According to HSE06, Sn₃Sb₂Se₆ (#147) has a theoretical band gap with spin-orbit coupling of 0.00 eV.

According to r²SCAN, Bi₃CmO₆ (#146) has a theoretical band gap with spin-orbit coupling of 2.02 eV.

According to r²SCAN, Ca3Mg2Au4 (C2/m) has a theoretical band gap with spin-orbit coupling of 0.00 eV.

According to r²SCAN, YPt4GaAl2 (R-3m) has a theoretical band gap with spin-orbit coupling of 0.00 eV.

According to r²SCAN, Ti₂WGa₂ (#127) has a theoretical band gap with spin-orbit coupling of 0.00 eV.

At the r2SCAN+rVV10 level, Tl₇Sb₂ (#229) shows a theoretical band gap with spin-orbit coupling of 0.00 eV. Experiment gives it a band gap of 0 eV (a metal, no gap).

At the r²SCAN level, SrPdPt₃B (#191) shows a theoretical band gap with spin-orbit coupling of 0.00 eV.

According to r²SCAN, Ir₃GaAl₂ (#123) has a theoretical band gap with spin-orbit coupling of 0.00 eV.

At the r²SCAN level, HfTiN (#156) shows a theoretical band gap with spin-orbit coupling of 0.00 eV.

According to r²SCAN, Ba₂Pt₃ (#64) has a theoretical band gap with spin-orbit coupling of 0.00 eV.

At the r²SCAN level, Pt3Cu8 (C2/m) shows a theoretical band gap with spin-orbit coupling of 0.00 eV.

According to r²SCAN, Ti3Ni2Pt2As4 (Pm) has a theoretical band gap with spin-orbit coupling of 0.00 eV.

According to r²SCAN, Ti₃AuAl₂ (#123) has a theoretical band gap with spin-orbit coupling of 0.00 eV.

According to r²SCAN, MnPd₅Pt₂ (#55) has a theoretical band gap with spin-orbit coupling of 0.00 eV.

At the HSE06 level, ordered LaTe₀.₂₅S₀.₇₅ (#194) shows a theoretical band gap with spin-orbit coupling of 0.00 eV.

At the r²SCAN level, CaNiSb₂ (#129) shows a theoretical band gap with spin-orbit coupling of 0.00 eV.

According to r²SCAN, Sc₂Ni₃Sn₂ (#160) has a theoretical band gap with spin-orbit coupling of 0.00 eV.

According to r²SCAN, Sr2CeBiO6 (P21/c) has a theoretical band gap with spin-orbit coupling of 0.00 eV.

According to r²SCAN, Pd₂PtAg (#166) has a theoretical band gap with spin-orbit coupling of 0.00 eV.

At the r2SCAN+rVV10 level, Ba3Sr2LaTe6 (C2/m) shows a theoretical band gap with spin-orbit coupling of 0.00 eV.

At the HSE06 level, Ba2SrIn2Bi4 (C2/m) shows a theoretical band gap with spin-orbit coupling of 0.00 eV.

At the r²SCAN level, Sr3Au5 (Cmcm) shows a theoretical band gap with spin-orbit coupling of 0.00 eV.

At the r2SCAN+rVV10 level, AmScSb (P4/nmm) shows a theoretical band gap with spin-orbit coupling of 0.00 eV.

According to HSE06, Tl4Y3BiS8 (R-3m) has a theoretical band gap with spin-orbit coupling of 0.86 eV.

At the r²SCAN level, SrMg₂InSn₂ (#164) shows a theoretical band gap with spin-orbit coupling of 0.00 eV.

At the r²SCAN level, Ni2In-type YbH₂ shows a theoretical band gap with spin-orbit coupling of 0.00 eV.

At the r²SCAN level, La₆Zn₅Bi (#65) shows a theoretical band gap with spin-orbit coupling of 0.00 eV.

According to r²SCAN, Sr₂UTiS₆ (#12) has a theoretical band gap with spin-orbit coupling of 0.00 eV.

According to r²SCAN, Cs4AuSe (I41/amd) has a theoretical band gap with spin-orbit coupling of 0.00 eV.

At the r2SCAN+rVV10 level, Ba6Te3SI2 (C2/m) shows a theoretical band gap with spin-orbit coupling of 0.00 eV.

According to r²SCAN, MgHf₂Ti₃N₆ (#12) has a theoretical band gap with spin-orbit coupling of 0.00 eV.

According to HSE06, Pd₃Pt₂Sb₂ (#12) has a theoretical band gap with spin-orbit coupling of 0.00 eV.